Simulation summary

Crystal & Symmetry & System & Functional & DOS near E_F (about ±0.4 eV) [states/eV per atom] \\
\hline
Zr₂Hf₂C₃N & R3̄m & boron-for-carbon substitution (B_C) (next to 3 Hf and 3 Zr), 1 in 12 & GGA-PBEsol & 0.161 \\
Ta5NbN6 & P-62m & - & rev-vdW-DF2 & 0.113 \\